Crystal, Case, Method, Remark, Result
gaseous Mo(CH3CH(CH3)O)Br3, -, r²SCAN-D4//ωB97X-D3(BJ), "the singlet is spin-contaminated, so the true gap may be twice this", E_S − E_T 39.4 kJ/mol
an extra Cl atom in amorphous Ta50Si20N30, "in one cell, at the highest saddle of the easiest endless path, with nearby atoms Ta 2.24, Si 2.40, Ta 2.41, N 2.51, Ta 2.54 Å away, without zero-point energy", PBEsol on rescaled r²SCAN geometries, "not checked against measurements; the glass itself settled at a site, which makes this unsure; for H in metallic glasses such barriers are mostly above the measured ones; a learned potential made the glass", "E_a,diff 4.31 eV"
monoclinic HfO₂(-111) after fluorination to a coverage of 18.3 F/nm², "one impact of a neutral 5 eV F atom, perpendicular incidence, target point 0.1 Å from the highest Hf, line 0.54 Å from F lying 1.8 Å above the top and 0.10 Å from Hf lying at the top, substrate at 0 K, depth zero at the host's highest atom and negative above it", r²SCAN molecular dynamics, "one trajectory, not a mean", projectile d_NN (t = 73.8 fs) 2.37 Å; projectile d_NN (t = 92.6 fs) 1.84 Å; projectile d_NN (t = 121 fs) 2.21 Å; projectile d_NN (t = 148 fs) 1.82 Å; projectile d_NN (t = 190 fs) 2.17 Å; projectile d_NN (t = 229 fs) 1.94 Å
bare wz-ZnO(10-10) slab, "etch step CH2F2(g) → CH2F (on 1 O and 1 Zn) + F (on 1 Zn), with the surface's Zn-O formed, and Zn-O parted (CH2F2 breaking its C-F bond), simulation cell of 1.34 nm²", r²SCAN+rVV10, -, "slab HOMO energy vs. vacuum before the reaction step -5.91 eV; E_LUMO − E_vac of the slab before reaction -4.68 eV; Δμ_z per cell (TS − initial surface, z pointing out of the surface) -0.13 e Å"
a-In-Zn-O (cation ratio In:Zn = 5:1), "O atom (bonded to 4 In; 3.00 Å from the defect) at an O vacancy (charge +2; the missing O was bonded to 3 In; nearest metals In at 2.1 Å, In at 2.1 Å, In at 2.7 Å, Zn at 3.0 Å and In at 3.8 Å)", r2SCAN, such values missed their lab check; a learned potential made the glass, C_Q (e²qQ/h) of ¹⁷O 2.66 MHz; quadrupole asymmetry parameter η 0.23
a-In-Ga-O (cation ratio In:Ga = 2:1), "In atom (with a share of the trapped electrons; neighbours O at 2.09, 2.23, 2.31 and 2.49 Å; nearest metal Ga at 3.34 Å; 3.39 Å from the defect) at interstitial H (charge -1; as a hydroxyl; nearest metals Ga at 2.6 Å, In at 2.7 Å, In at 2.7 Å, In at 2.8 Å and Ga at 3.0 Å)", HSE06 ΔSCF on r²SCAN geometries, "not checked against measurements; a learned potential made the glass; it may ionize in a larger cell; metals trap two of the electrons, and in HSE06 such forms are almost never as stable as charge +1; without the cell's charged background, about 0.2 eV higher per unit of positive charge", XPS chemical shift ΔE_b of the In 3d level relative to its mean in the defect-free film -1.29 eV
rutile TiO₂, "Ti vacancy (VTi), total magnetic moment 1 μB for q = -1 and 0 μB for q = -2, metastable configuration at q = -2", HISS + one-dimensional multiphonon theory with HSE06 coupling, "one charge is never the lowest (negative U); depends on the cell's size; the host also self-traps holes; from an extrapolated curve; near or past the s-wave limit, so it only shows fast capture; such values missed their lab check badly, and real capture can be far faster", "σ_p (direct multiphonon, 300 K, q = -2) 5.4e-15 cm²"
amorphous Si₃N₄ with surface concentrations [F] = 4.3 nm⁻² and [NH] = 4.3 nm⁻², "etch step H(g) → H (on the site's neighbour N), with the surface's Si-N parted (the first reaction of H• near the Si-N back bond of (*N)2SiF2; once the site has reacted with 1 HF), near the site: one N that starts bonded to Si at 1.72, Si at 1.74 and Si at 1.77 Å, 1.16 nm² cell", rev-vdW-DF2//r²SCAN+rVV10, "r2SCAN+rVV10 missed its lab check on barriers; another bond may react more easily; its edge-sharing tetrahedra may be unusually reactive; one patch of a glass that a learned potential made; one site of one small amorphous model; semilocal DFT tends to lower or remove radicals' barriers; the surface is metastable, as it has a lower form", energy barrier from the adsorbed reactants to the transition state 0.40 eV; relative TS energy (separated reactants = 0) 0.29 eV; reverse activation barrier 0.68 eV; effective barrier (largest energy rise from an earlier to a later state along the pathway) 0.40 eV
one Co atom filling a monovacancy 3.0 Å beneath the Ru(10-10) surface, -, rev-vdW-DF2, "this method missed its lab check on pure metals; its moment differs between functionals, so its structure may too; a lower magnetic state may have been missed", E_f(Co_Ru) referenced to solid Ru and FM bulk Co 0.42 eV
F at an interstitial site in amorphous In-Ga-Zn oxide (In:Ga:Zn = 2:2:1 at. ratio), "site where it relaxes to a fluoride ion in the -1 charge state, d(F–In) = 2.19, 2.23, 2.46 Å, E_F = E_C, μ_F = ½E(F₂)", HSE06 (relaxed in HSE06), a learned potential made the glass; not checked against measurements; one site in one model, formation energy in charge state -1 -3.19 eV
interstitial H near the interface of amorphous La2O3 on amorphous SiO2, "1.6 Å into the amorphous La2O3 from interface 2, bonded to 1 La + 1 O at charge +1, bonded to 3 La at charge -1", TASK, "one site in one model; a metastable level in HSE06; the H stays a proton, with its electrons on the stack's own atoms; the same calculation in HSE06 missed its lab check", "trap energy E_T − E_V for the +1/0 transition, with respect to the a-La₂O₃ valence band 3.89 eV; trap energy E_T − E_V for the 0/-1 transition, with respect to the a-La₂O₃ valence band 1.34 eV"
amorphous Ga-Zn oxide (Ga:Zn = 1:1), "O atom (of a hydroxyl; neighbours Zn at 1.92 Å (which has 4 O), Zn at 2.11 Å (4 O), Zn at 2.21 Å (4 O); H at 0.976 Å; 0.98 Å from the defect) at interstitial H (charge +1; as a hydroxyl; nearest metals Zn at 2.4 Å, Zn at 2.4 Å, Zn at 2.4 Å, Zn at 2.7 Å and Ga at 2.7 Å)", r2SCAN, "not checked against measurements; a learned potential made the glass; without the cell's charged background, about 0.2 eV higher per unit of positive charge; with the core hole its sign may differ", "O 1s binding energy shift without final-state effects, relative to the O average in the defect-free film 1.06 eV; initial-state O 1s core-level binding energy shift relative to the same atom in the defect-free structure 1.31 eV"